Calculated properties

Re₃Se₄Cl in P1̄ by r2SCAN+rVV10 → maximum eigenvalue of the hole effective-mass tensor 1.92 m0, vertical energy spacing from the valence band edge to the next band below 0.14 eV, minimum CB to CB+1 separation ΔE_min around the CBM 0.35 eV, closest approach in energy of the top valence band to the next lower band around the VBM 0.03 eV, average effective mass of the heavier carrier 1.81 m0